DFT results

* cubic intermetallic RuAl [No. 221], isolated [111] wire in vacuum, 0.44 nm in diameter,, 6-atom Al₃Ru₃ repeat unit: r²SCAN (remark: magnetic here, unlike the bulk, perhaps spuriously) largest local magnetic moment on any atom 0.92 Bohr magnetons, minimum local magnetic moment (negative if antiparallel to the largest) -0.04 Bohr magnetons, summed site magnetic moments Σm_i per 6-atom cell 2.64 Bohr magnetons
* tetragonal intermetallic TiAl [No. 123], isolated [100] wire in vacuum, 0.85 nm in diameter,, indices of the four-atom cell, 14 atoms per repeat, as Al7Ti7: RPBE on rescaled r2SCAN geometries (remark: another spin state competes) largest local magnetic moment on any atom 1.30 Bohr magnetons, minimum local magnetic moment (negative if antiparallel to the largest) -0.20 Bohr magnetons, summed site magnetic moments Σm_i per 14-atom cell 4.79 Bohr magnetons
* Si [Fd-3m], cleavage through a sheet of interstitial N in the (111) plane, 1.95 N per nm² or 1 per 4 primitive cells of the plane, neutral cell, cut between atomic planes 2.36 Å apart: r²SCAN largest site magnetic moment with the two halves moved rigidly far apart 0.26 Bohr magnetons
* cubic Rh [No. 225], unsupported (111) film with a thickness of 1.76 nm, made, 8-atomic-layer slab, ordered O adsorption on the top side at a coverage of 8 × 10¹⁴ atoms/cm²: RPBE on rescaled r2SCAN geometries (remark: functionals differ widely on its moments) largest local magnetic moment on any atom 0.00 Bohr magnetons
* Ru [P63/mmc], free-standing 1.22 nm thick (11-20) film, 9 atomic layers: r²SCAN (remark: magnetic here, unlike the bulk, perhaps spuriously; functionals differ widely on its moments) largest local magnetic moment on any atom 0.98 Bohr magnetons, minimum local magnetic moment (negative if antiparallel to the largest) -0.02 Bohr magnetons, summed site magnetic moments Σm_i per 18-atom cell 3.84 Bohr magnetons
* cubic Co [No. 225], unsupported (100) film with a thickness of 1.21 nm, made, 7 monolayers: RPBE on rescaled PBEsol geometries largest local magnetic moment on any atom 1.88 Bohr magnetons, minimum local magnetic moment (negative if antiparallel to the largest) 1.68 Bohr magnetons, summed site magnetic moments Σm_i per 7-atom cell 12.26 Bohr magnetons
* cubic Ta [No. 229], isolated [100] wire in vacuum, 0.46 nm in diameter,, 3 atoms per unit cell: RPBE on rescaled r2SCAN geometries (remark: functionals differ widely on its moments) largest local magnetic moment on any atom 0.00 Bohr magnetons